Simulation summary

We ran DFT-r2SCAN on a single aluminum impurity atom in Nb2B3 (space group No. 63) and found that its enthalpy of solution of Al substituting for B is 2.31 eV, its solution energy of Al on the B site at saturation is 2.55 eV and its change in supercell volume on replacing one boron atom with aluminum is 9.9 Å3.